When interstitial Fe in amorphous Si3N4 (mean over sites) is calculated with HSE06 (remark: this method failed its lab check in oxides; a learned potential made the glass; often metastable), the charge-state transition level (2+/3+) referenced to the VBM is -0.53 eV and the charge-state transition level (2+/3+) under the CBM is 4.74 eV. When glassy Hf-Sc-O-N (cation ratio Hf:Sc = 91:9, N/(N+O) = 0.44) is calculated with r²SCAN with HSE06's shift (remark: a learned potential made the glass), the calculated band gap energy by the Tauc method is 3.380 eV and the n(633 nm) is 2.445.